{"formula": "amorphous Ga-Zn oxide (Ga:Zn = 5:1)", "case": "O atom (neighbours Ga at 1.84 Å (which has 4 O), Ga at 1.87 Å (5 O), Ga at 1.94 Å (3 O); 2.93 Å from the defect) at an O vacancy (charge +1; the missing O was bonded to 3 Ga; nearest metals Ga at 1.6 Å, Ga at 2.0 Å, Ga at 2.1 Å, Zn at 3.1 Å and Ga at 3.1 Å)", "xc": "HSE06 on r²SCAN geometries", "remark": "a learned potential made the glass; this form is never the stable one in HSE06", "net s spin on the atom (in its PAW sphere) [electrons]": 0.009, "net p spin on the atom (in its PAW sphere) [electrons]": 0.041}
{"formula": "non-crystalline In–Ga–Zn oxide with [In]:[Ga]:[Zn] = 4:2:3", "case": "O atom (bonded to 2 In and 1 Ga; 3.70 Å from the defect) at an O vacancy holding one H (charge +1; as H on metal; the missing O was bonded to 2 In and 2 Zn; nearest metals In at 2.0 Å, Zn at 2.2 Å, In at 2.3 Å, Zn at 2.6 Å and In at 3.4 Å)", "xc": "DFT-r2SCAN", "remark": "such values missed their lab check; a learned potential made the glass", "quadrupole coupling C_Q of ¹⁷O [MHz]": -3.76, "field-gradient asymmetry η": 0.87}